| Formula | Space group | System | Method | Remark | Result |
|---|---|---|---|---|---|
| NaSrP | P4/nmm | - | r²SCAN | - | directional harmonic mean hole mass ⟨1/mh*⟩⁻¹ 0.337 m₀ |
| ScCo2Pb | Fm-3m | - | HSE03 | doubtful | polycrystalline longitudinal sound velocity 4.066 km s⁻¹; vt (polycrystal) 2.306 km s⁻¹; Debye temperature (elastic) 295.8 K |
| Cd5HgSe2Te4 | C2 | - | PBE0 | doubtful: it includes the strain energy of another functional's geometry | alloy formation enthalpy from the I-4m2 parent compounds Hg3SeTe2 and Cd3SeTe2 4.688 meV/atom |
| CdI2-type nickel dioxide | - | applied [1-100]–[0001] shear of +2.4% | DFT-LDA | doubtful: it relaxed to a cell whose proportions differ from the given one's by over 8%; without LO-TO splitting | highest-frequency Γ mode without LO–TO splitting 659 cm-1 |
| Mn2InB2 | Cmmm | - | GGA-PBEsol | - | E_form -0.2 eV/atom |
| BaAgO4 | P-1 | - | r²SCAN | - | theoretical VBM–CBM gap 1.0 eV |
| MgZnSi | F-43m | in the unit cell of MgZnGa | AM05 | - | DOS near EF (about ±0.2 eV) 0.189 states/eV per atom; ⟨vF⟩ 7.724 10⁵ m/s |
| Sc6SiGeC2 | Fm-3m | +1.6% (001) biaxial strain, out-of-plane dimension fixed | GGA-PBEsol | - | DOS near EF (about ±0.2 eV) 0.477 states/eV per atom; E(ε) − E(0) 7.913 meV/atom; average of the two in-plane principal stresses (tension taken as positive) 4.481 GPa |